Crystal & Symmetry & Functional & Result \\
\hline
HfAg$_{3}$ & P4/nmm & r²SCAN+D4, from the optical spectrum & plasma energy of the free electrons 5.11 eV \\
chalcopyrite ZnSiAs$_{2}$ & - & r²SCAN+rVV10, at 0 K, by one route & spontaneous polarisation 0 μC/cm² \\
L10 NiPt & - & DFT-PBEsol & phonon-limited resistivity at 300 K along the best direction 4.18 μΩ cm; mean spin polarisation of a current that phonons alone scatter 56 %; size of the mean spin polarisation of a current that phonons alone scatter 56 %; largest spin polarisation along any direction of a current that phonons alone scatter 58 % \\
Zn$_{2}$HfO$_{4}$ & C2/m & DFT-r2SCAN & lattice thermal conductivity along a at 300 K by the Boltzmann equation in r2SCAN 8.41 W/(m K); lattice thermal conductivity along b at 300 K by the Boltzmann equation in r2SCAN 16.80 W/(m K); lattice thermal conductivity along c at 300 K by the Boltzmann equation in r2SCAN 12.28 W/(m K); free path beyond which half of the heat is carried at 300 K by the Boltzmann equation in r2SCAN 74.5 nm; mean lattice thermal conductivity with one isotope of each element at 300 K by the Boltzmann equation in r2SCAN 12.52 W/(m K); share of the heat-carrying phonons' scattering that is by four-phonon collisions at 300 K by the Boltzmann equation in r2SCAN 8.0 % \\